crystal & system & functional & remark & kinetic isotope effect on the forward rate, hydrogen over deuterium (at 125 °C) & kinetic isotope effect on the forward rate, hydrogen over deuterium (at 400 °C) \\
\hline
a Si dangling bond (backed by three O) near the interface of SiO2 on Si(001) & 3.1 Å into the amorphous SiO2 from interface 1, total charge 0, reaction: Si• + HF → Si-F + H & r2SCAN + harmonic transition-state theory & one path at one site in one model; only H's modes are counted, with one too many at the saddle; no tunnelling; not checked against measurements & 3.2 & 1.8 \\